DFT results

Task: estimate the RPBE ΔSCF on r2SCAN+rVV10 geometries result for a surface Ta atom (bonded to H and 3 N; level with the adsorbate-free surface's top heavy atom) beside reacted acetic acid (split into C2H3O (on Ta), O (on Ta) and H (on Ta)) on bare θ-TaN(0001), ending in Ta (adsorbate coverage of 1.12 per nm²) (remark: its lab check passed, but had no case like this; the surface is metastable, as it has a lower form; other products may be lower).
Answer: ΔBE(Ta 4f7/2) vs. the substrate peak -0.69 eV